First-principles data

Q: What does DFT (PBEsol) give for Zn2SnCd2Te5 [Cc]?
A: The ρ_calc is 5.755 g/cm3, the ⟨dNN⟩ is 2.693 Å, the lattice parameter a is 8.040 Å, the b lattice parameter is 22.82 Å, the cell parameter along the c axis is 7.493 Å and the β angle of the conventional unit cell is 110.9 degrees.